Calculated properties

PET-OMat-S (machine-learned potential) gives HfTiNi2 (R-3m) a lowest optical phonon at the zone centre (negative if imaginary) of 133.4 cm⁻¹.
LDA gives a BaNi3(11-20) slab (R-3m) (8.1 Å thick film) (remark: doubtful: it includes the strain energy of another functional's geometry) a surface energy of 1.80 J/m².
PBEsol+D3 predicts that Cs3KLi2Sb2 (Pm) (remark: doubtful: it includes the strain energy of another functional's geometry) has a formation energy of -0.58 eV per atom.
HSE06 gives a TiMo3(110) slab (Fm-3m) (6.6 Å thick film) a calculated band gap of 0.00 eV.
r2SCAN gives an ordered SrS0.25Se0.75(010) slab (P2/c) (8.7 Å thick film) a surface energy of 0.79 J/m².
PBEsol predicts that V substituting for Au (next to 9 Au and 3 Sn) in Au5Sn (R32) (1 in 20) has a density of states within about 0.4 eV of the Fermi level of 0.398 states/eV per atom, a spin polarisation near the Fermi level of 17.28 %, a net spin moment of the cell of 2.825 μB and a largest spin moment on one atom of 2.394 μB.
r2SCAN gives TaAu2Cu (P4/mmm) a lattice constant a of 2.933 Å and a lattice constant c of 7.391 Å.
rev-vdW-DF2 predicts that an InSn(001) slab (Pmmn) (6.7 Å thick film) (remark: doubtful: it includes the strain energy of another functional's geometry) has a surface energy of 0.45 J/m².
rVV10 gives CrSCl (P3m1) a magnetic moment of 1.00 μB per atom.
r2SCAN gives Ru substituting for Cu in NbIrCu4 (F-43m) (1 out of 16) a lattice constant a of 6.750 Å, a mean distance from the doped site to its 6 nearest neighbours of 2.441 Å and a change in volume per atom of 1.445 %.
r2SCAN predicts that Ge substituting for Sn in a sheet of Ac2SnAt2 (1 out of 7) has an electron affinity of 3.89 eV.
HSE06 predicts that a Cu3Au-type VIr3(311) slab (6.9 Å thick film) has a calculated band gap of 0.00 eV.
MS-B86bl gives a neutral Al antisite on the In site (site 1 of 3) in In3Ga3Al2As8 (R3m) (64-atom supercell, referenced to the pure elements) (remark: doubtful: it includes the strain energy of another functional's geometry) a formation energy of -0.84 eV.
PBEsol+DMFT predicts that TiV2Ag4 (I4mm) has a largest lasting moment of a d shell in the paramagnet of 3.075 μB and a largest instantaneous moment of a d shell of 3.330 μB.
PET-OMAD-S (machine-learned potential) gives a Pt2Cu(001) slab (Pnma) (8.1 Å thick film) a surface energy of 1.89 J/m².
r2SCAN+rVV10 gives a Cu3In2(0001) slab (P-3m1) (16.1 Å thick film) a surface energy of 1.28 J/m².